Compound  Symmetry  Theory  Energy of formation [eV per atom]
Tl₂SrInI₆  R3  r2SCAN+rVV10  -0.96
Mg₄Ir₂In₅  P2/m  DFT (r2SCAN)  -0.22
ScAu₃Al  C2/m  DFT (r2SCAN)  -0.66
MgPt₄Ga₂Al  R3̄m  DFT (r2SCAN)  -0.79
Sc₅Pt₆In  Immm  DFT (r2SCAN)  -1.22
Gd₃CoGe₂  Pnma  DFT (r2SCAN)  -0.74
FePd₄Ag₂  R3̄m  DFT (r2SCAN)  -0.06
HfZr₂Al  P4/mmm  DFT (r2SCAN)  -0.28
Cs₄V₂O₇  C2/m  DFT (r2SCAN)  -2.47
Bi₃AsTe₃S₃  R3m  r2SCAN+rVV10  -0.26
TiRhIrIn  I-4m2  DFT (r2SCAN)  -0.73
NiRh₄Ga₃  Pmmm  DFT (r2SCAN)  -0.58
Y₂AuSn₃  Fmmm  DFT (r2SCAN)  -0.55
Y₅Cu₄Ag  P4/mmm  DFT (r2SCAN)  -0.24
Rb₃AgTe₂  R3̄c  r2SCAN+rVV10  -0.93
Ba₂EuV₂O₈  R3̄m  DFT (r2SCAN)  -3.10